Computed values

1. La-Co compound LaCo (R-3m): r2SCAN+rVV10 magnetic moment 0.99 μB per atom
2. NiAs-type CuSn (P6_3/mmc), (0001)-oriented surface, outermost layer half a layer of Cu, subsurface Sn: r2SCAN work function 4.34 eV